F/SiO2(0001) (α-quartz, F coverage 9.7 nm⁻²), etch step (*O)2SiF2 + HF(g) + H2O(g) → (*O)SiF3 + *OH + H2O(g) (HF breaking the Si-O back bond, with H2O as the proton's relay), computational cell spanning 1.44 nm² in the surface plane / HSE06-D3(BJ)//r2SCAN+rVV10 with a CCSD(T) cluster correction (remark: not checked against measurements; a better way to the gas may need less; a state may be no true minimum) / E_des of the gaseous product 0.53 eV